According to PBEsol, ordered In₀.₂Ga₀.₄Al₀.₄As (R3m) (remark: doubtful: the gap is so narrow that the bands may be inverted) has a hole eff. mass (directional harmonic avg.) of 0.090 m₀.
At the PBE level, Ba3CaZn2N4 (Amm2) shows a hole eff. mass (directional harmonic avg.) of 0.760 m₀ and a frequency of the highest optical mode at Γ in the computed cell of 654.6 1/cm.
At the PBEsol level, Li2CrO4 (Cmcm) shows a hole eff. mass (directional harmonic avg.) of 1.890 m₀.
At the optB88-vdW level, a sheet of ordered W₀.₇₅Mo₀.₂₅S₁.₅Se₀.₅ (Cm) (2 layers) shows a hole eff. mass (directional harmonic avg.) of 0.942 m₀.
At the PBE+D3(BJ) level, a sheet of 3R-WS2 (R3m) (2 layers) shows a hole eff. mass (directional harmonic avg.) of 0.892 m₀.
According to PBEsol, AlAs₃GaIn (Cc) has a hole eff. mass (directional harmonic avg.) of 0.101 m₀ and a mixing energy relative to In₂GaAs₃ and Al₂GaAs₃ in the Imm2 structure of 1.399 meV per atom.
At the PBEsol level, Ge₂N₆SiZn₃ (C2/m) (remark: doubtful) shows a hole eff. mass (directional harmonic avg.) of 0.647 m₀.
At the LDA level, ordered AlP₀.₂₅Sb₀.₅As₀.₂₅ (Cm) shows a hole eff. mass (directional harmonic avg.) of 0.200 m₀.
At the PBE+D3(BJ) level, a sheet of β-ClNZr (2 layers) shows a hole eff. mass (directional harmonic avg.) of 1.423 m₀.
According to PBE, CLi₂O₃ (P2₁/m) has a hole eff. mass (directional harmonic avg.) of 6.437 m₀.
According to PBE+D3(BJ), β-O₂Te (Pbca) (remark: doubtful) has a hole eff. mass (directional harmonic avg.) of 0.919 m₀.
At the LDA level, BaHfO₆SnSr (P2/m) (remark: doubtful) shows a hole eff. mass (directional harmonic avg.) of 1.135 m₀.
According to PBE, Cd₃Mg₃S₅Se (P31m) has a hole eff. mass (directional harmonic avg.) of 0.487 m₀ and a mixing energy relative to MgCdS₂ and MgCdSe₂ in the P3m1 structure of 0.187 meV per atom.
At the r2SCAN+rVV10 level, a sheet of S₂Si (P2₁/c) (2 layers) shows a hole eff. mass (directional harmonic avg.) of 1.254 m₀.
At the PBE+D3 level, MgCd2Zn2Te5 (Imm2) shows a hole eff. mass (directional harmonic avg.) of 0.233 m₀.
At the GLLB-SC level, a sheet of MoSeTe (P3̄m1) (3 layers) shows a hole eff. mass (directional harmonic avg.) of 0.781 m₀.
According to PBEsol+D3(BJ), GeSSe₅Sn₂ (Cm) has a hole eff. mass (directional harmonic avg.) of 0.933 m₀.
At the PBE+D3(BJ) level, a sheet of ClGaTe (Pnnm) (2 layers) shows a hole eff. mass (directional harmonic avg.) of 0.285 m₀.
According to PBEsol, ordered In₀.₇₅Al₀.₂₅P (Cm) has a hole eff. mass (directional harmonic avg.) of 0.183 m₀.
At the PBE level, ordered LiGeTa₀.₅Nb₀.₅O₅ (P2₁/m) shows a hole eff. mass (directional harmonic avg.) of 2.586 m₀ and a mixing energy relative to LiGeNbO₅ and LiGeTaO₅ in the Pnma structure of 1.035 meV per atom.
At the r2SCAN level, HfO₄Si (I4̄m2) (remark: doubtful) shows a hole eff. mass (directional harmonic avg.) of 4.073 m₀.
At the PBE+D3(BJ) level, a sheet of S₆Sn₂Ti (C2/m) (2 layers) shows a hole eff. mass (directional harmonic avg.) of 0.340 m₀.
At the PBE level, ordered InAs₀.₂₅P₀.₇₅ (Cm) (remark: doubtful: the gap is so narrow that the bands may be inverted) shows a hole eff. mass (directional harmonic avg.) of 0.068 m₀.
At the LDA level, Ca4SbAsSe (P3m1) (remark: doubtful) shows a hole eff. mass (directional harmonic avg.) of 4.557 m₀.